First-principles data

Within r²SCAN+rVV10, the reaction phenol → C6H5O* + H* (by C-H scission) on bare Mo(110) surface (1.12 nm² supercell) is found to have a Bader charge of the reacting Mo atom at the transition state of 0.31 e, a Bader charge of the reacting C atom at the transition state of -0.41 e and a Bader charge of the reacting H atom at the transition state of -0.15 e. Within r²SCAN+rVV10, the reaction O-H* + MoO2Cl2 → O-MoO2Cl* + HCl (first ligand exchange) on 4H-SiC(0001), with one OH on each top Si atom (0.98 nm² surface cell) (remark: on the hexagonally stacked one of this polytype's two terraces) is found to have a Bader charge of the reacting Mo atom at the transition state of 2.62 e and a Bader charge of the reacting Cl atom at the transition state of -0.60 e. Within r²SCAN+rVV10, the reaction Mo(cht)(CO)3 → Mo(cht)(CO)2* + CO* (Mo(cht)(CO)3 = tricarbonyl(cycloheptatriene)molybdenum) on bare Pt(111) surface (1.07 nm² supercell) (remark: its electronic state is in doubt) is found to have a Bader charge of the reacting Mo atom at the transition state of 1.38 e and a Bader charge of the reacting C atom at the transition state of 1.00 e. The reaction MoO2Cl2 → MoOCl2* + O* at a full inhibitor layer of pyridine (bound by pyridine → C5H4N* + ½ H2; 4.7 per nm²), less one molecule per cell, on bare W(110) surface (1.48 nm² supercell) was studied in r²SCAN+rVV10 (remark: the inhibitors move aside, over an unknown barrier), where its Bader charge of the reacting Mo atom at the transition state equals 1.03 e and its Bader charge of the reacting O atom at the transition state equals -1.10 e. Within r²SCAN+rVV10, the reaction O-H* + MoCl5 → O-MoCl4* + HCl at a full inhibitor layer of butylphosphonic acid (bound by BuPO3H2 + OH* → PC4H10O3* + H2O; 3.3 per nm²) on amorphous HfO2 with 6.7×10¹⁴ OH/cm² (1.19 nm² supercell) (remark: an unconfirmed saddle; one patch of a glass that a learned potential made) is found to have a Bader charge of the reacting Mo atom at the transition state of 2.27 e and a Bader charge of the reacting Cl atom at the transition state of -0.51 e. The reaction MoO2Br* + H2 → MoHOBr(OH)* on β-Si3N4(0001) with 6.0 OH and 6.0 NH per nm², carrying the product of O-H* + MoO2Br2 → O-MoO2Br* + HBr (1.50 nm² supercell) was studied in r²SCAN+rVV10 (remark: the reference surface relaxed to a lower form; the slab has a lower form), where its Bader charge of the reacting Mo atom at the transition state equals 2.51 e and its Bader charge of the reacting O atom at the transition state equals -0.92 e. The reaction MoOCl3* + H2 → MoHCl3(OH)* on a-Al2O3 (7.2 OH/nm²) bearing O-MoOCl3* from O-H* + MoOCl4 → O-MoOCl3* + HCl (1.11 nm² supercell) was studied in r²SCAN+rVV10 (remark: one patch of a glass that a learned potential made; the slab has a lower form), where its Bader charge of the reacting Mo atom at the transition state equals 2.48 e and its Bader charge of the reacting O atom at the transition state equals -0.86 e. Within r²SCAN+rVV10, the reaction MoO2Cl2 → MoO2Cl* + Cl* on bare Cu(111) surface (0.88 nm² supercell) is found to have a Bader charge of the reacting Mo atom at the transition state of 2.00 e and a Bader charge of the reacting Cl atom at the transition state of -0.56 e. Within r²SCAN+rVV10, the reaction MoOF3* + H2 → MoHF3(OH)* on amorphous SiO2 with 4.1 OH per nm², carrying the product of O-H* + MoOF4 → O-MoOF3* + HF (1.45 nm² cell) (remark: one patch of a glass that a learned potential made; the slab has a lower form) is found to have a Bader charge of the reacting Mo atom at the transition state of 2.92 e and a Bader charge of the reacting O atom at the transition state of -0.83 e. Within r²SCAN+rVV10, the reaction MoO2Cl* + H2 → MoHOCl(OH)* on amorphous Ta2O5 with 4.7 OH per nm², carrying the product of O-H* + MoO2Cl2 → O-MoO2Cl* + HCl (1.27 nm² cell) (remark: one patch of a glass that a learned potential made; the precursor's own reaction is doubtful; the reference surface relaxed to a lower form; the slab has a lower form) is found to have a Bader charge of the reacting Mo atom at the transition state of 2.58 e and a Bader charge of the reacting O atom at the transition state of -1.02 e. Within r²SCAN+rVV10, the reaction MoO2Cl2 → MoOCl2* + O* (dissociative adsorption) on bare Ir(111) surface (1.02 nm² surface cell) is found to have a Bader charge of the reacting Mo atom at the transition state of 1.94 e and a Bader charge of the reacting O atom at the transition state of -0.89 e. The reaction MoOCl4 → MoOCl3* + Cl* at a full inhibitor layer of aniline (bound by aniline → C6H6N* + ½ H2; 4.5 per nm²), less one molecule per cell, on bare TiN(100) (1.78 nm² cell) was studied in r²SCAN+rVV10, where its Bader charge of the reacting Mo atom at the transition state equals 1.58 e and its Bader charge of the reacting Cl atom at the transition state equals -0.62 e.